Computed values

r2SCAN+rVV10 gives C₁₄H₁₄BrNO (P1̄) an effective mass of holes in a direction inclined at 14° to [110] of 2.7 m0, an effective mass of holes in a direction inclined at 19° to [11̄1̄] of 5.2 m0 and a m* of holes at 22° from the normal to (001) of 8.6 m0.
r2SCAN+rVV10 predicts that Cs2CeBr2Cl4 (I4/mmm) has an ab-plane hole mass of 2.6 m0 and an effective mass of holes in the c direction of 1.4 m0.